Simulation summary

hydroxylated (-111) face of monoclinic-phase ZrO<sub>2</sub> bearing 4.5 bridging OH groups per square nanometer, Si atom (in ClH2Si; bonded to 2 H and Cl, and to 2 O of the surface) of the adsorbed product of the step O-H* + SiH2Cl2 → O-SiH2Cl* + HCl, surface coverage 0.75 nm⁻² by r2SCAN+rVV10 (remark: the product may have lower forms) -> shortest bond length Si-H 1.48 Å, longest bond length Si-H 1.61 Å, bond length Si-Cl 2.31 Å, shortest bond length Si-O (to the surface) 1.63 Å, longest bond length Si-O (to the surface) 1.72 Å, height above the adsorbate-free surface's top heavy atom 0.7 Å